Calculated properties

We ran a mean-field microkinetic model on optB88-vdW//rev-vdW-DF2 (worse than guessing on published processes) on [CuI]3 + (CH3)2NNH2 thermal ALD of Cu on an Cu(111) substrate (doses: 10 Pa for 2 s then 100 Pa for 10 s, with 5 s purges) (remark: this model missed its lab check; growth may be false or begin too cold, as the functionals may put it too far downhill; no growth of Cu) and found that its net Cu growth per cycle (100 °C) is 0.00 atoms/nm² and its net Cu growth per cycle (200 °C) is 0.00 atoms/nm².